formula	symmetry	case	functional	result
LuNi2Si2	I4/mmm	+1% uniaxial strain along [100]	HSE	calculated band gap 0.00 eV
rhombohedral RbAu3Si	R3m, No. 160	biaxially strained by +0.5% in the (11-20) plane	PET-OMat-S (machine-learned potential)	volume 24.2 Å³ per atom
monoclinic ordered CdS0.25Se0.75	Pm, No. 6	-	Stillinger-Weber (force field)	volume 26.9 Å³ per atom
tetragonal LuCo2BGe	I4mm, No. 107	at the lattice parameters of LaCo2BGe	r2SCAN-L	calculated band gap 0.00 eV